DFT results

compound & space group & system & functional & remark & result \\
\hline
rhombohedral Al$_4$C$_3$ & - & W$_{\mathrm{Al}}$ defect (4-fold site), 1 in every 28 substituted & r2SCAN+D3(BJ) & - & total magnetization of the cell 1 μ_B; maximum site-projected spin moment 0.450 μ_B \\
TiFePt$_{14}$ & P4/mmm & - & r2SCAN & - & unit-cell parameter a 5.518 angstrom; c 7.926 angstrom \\
Sc$_2$SiS (11-20) surface & R-3m & 5.5 Å thick film & r2SCAN+rVV10 & - & electron work function 4.08 eV \\
Hf2Ga2Al & Fdd2 & (100) surface, 4.7 Å film & HSE06 & - & electron work function 4.11 eV \\
ordered Rb$_{0.5}$K$_{0.5}$MgSb & P4mm & - & PBEsol & - & C44 10.32 GPa; ν$_H$ 0.243; speed of sound (longitudinal, polycrystalline) 3.432 km/s; transverse sound velocity v$_t$ of the polycrystalline aggregate 1.999 km/s; elastic-constant Debye temperature T$_D$ 207.2 K \\
LiMnPO$_5$ & P-1 & N$_{\mathrm{P}}$ defect, 1 in every 4 substituted & PBEsol & - & total magnetization of the cell 0.000 μ_B; maximum site-projected spin moment 2.204 μ_B \\
ScCuIn & P63/mmc & (11-20) surface, 4.5 Å film & HISS & doubtful: it includes the strain energy of another functional's geometry & specific surface energy 1.32 J m-2 \\
Sc$_2$Ag$_2$C & R-3m & - & PET-OMAD-S (machine-learned potential) & - & bulk elastic modulus 83 GPa \\
MnAl$_5$ & P-62m & V$_{\mathrm{Al}}$[0] defect (next to 10 Al and 2 Mn), Mn-rich limit, 36-atom supercell & r2SCAN & doubtful: the cells may be in different spin or electronic states, so their differences needn't come from the stated change & formation energy 0.02 eV \\
In$_2$GaSe$_3$ & C2/m & Si$_{\mathrm{Ga}}$ defect, 1 in every 6 substituted & MACE-MPA-0+D3(BJ) (machine-learned potential) & - & substitutional energy 0.74 eV \\
CrB-type ScSi & - & W$_{\mathrm{Sc}}$ defect, 1 in every 14 substituted & MS-PBEl & doubtful: it includes the strain energy of another functional's geometry & substitutional energy 2.26 eV \\
MnRh$_5$In$_4$ (110) surface & P4/mmm & 4.5 Å thick film & PBEsol & - & specific surface energy 1.54 J m-2 \\
ordered Cd$_{1.5}$Zn$_{0.5}$SnO$_4$ & Pm & V$_{\mathrm{Sn}}$[0] defect (site 2 of 2), 28-site supercell, all Δμ = 0 relative to the elemental phases & optB88-vdW & doubtful: it includes the strain energy of another functional's geometry & formation energy 10.30 eV \\
BaPd$_2$Au$_4$ & I4/mmm & V$_{\mathrm{Au}}$[0] defect, 28-atom supercell & r2SCAN & - & electronic DOS in a window of about ±0.4 eV centered on the Fermi energy 0.384 states/eV per atom \\
HfZr$_2$NbN$_4$ (110) surface & P4/mmm & 9.0 Å thick film & HSE06 & - & electron work function 2.19 eV \\
LaRh$_2$GaGe & I4mm & Ge$_{\mathrm{Rh}}$[0] defect, 25-site supercell, all Δμ = 0 relative to the elemental phases & r2SCAN & - & formation energy 1.91 eV \\
Ta8Au & I4/mmm & - & PBEsol & - & C33 283.6 GPa; C44 89.24 GPa; ν$_H$ 0.341; speed of sound (longitudinal, polycrystalline) 4.250 km/s; transverse sound velocity v$_t$ of the polycrystalline aggregate 2.086 km/s; elastic-constant Debye temperature T$_D$ 268.4 K \\
Ta$_3$Al$_2$ & P4/mbm & - & HSE06 & - & calculated energy band gap 0.00 eV \\
TiRuBi$_2$O$_8$ & Amm2 & - & PBEsol & - & electronic DOS in a window of about ±0.4 eV centered on the Fermi energy 0.383 states/eV per atom \\
BaAlAsPO$_8$ & P3m1 & - & PBEsol & doubtful: the cell and its end members may not have kept one structure & BaAlP$_2$O$_8$–BaAlAs$_2$O$_8$ mixing energy (P-3m1 endmembers as reference) 11.29 meV per atom \\
NbRh & Pmma & Cd$_{\mathrm{Rh}}$ defect (site 2 of 2), 16.7% Cd doping & r2SCAN & - & unit-cell parameter a 13.76 angstrom; lattice parameter b 2.852 angstrom; c 4.917 angstrom; average of the 12 shortest interatomic distances from the doping site 2.879 angstrom; change in average atomic volume 2.771 % \\
Ti2NbC & C2/m & - & r2SCAN+rVV10 & - & electronic DOS in a window of about ±0.2 eV centered on the Fermi energy 0.825 states/eV per atom; average Fermi velocity 3.068 10⁵ m/s \\
Cu$_2$MnSiS$_4$ & I-42m & V$_{\mathrm{Si}}$[0] defect, 32-site supercell, all Δμ = 0 relative to the elemental phases & PBEsol & - & formation energy 2.88 eV \\
MgCd2Zn3S6 & Cm & neutral Zn-on-Cd antisite (site 1 of 2), 36-atom cell, from the pure elements & r2SCAN & - & formation energy -0.38 eV \\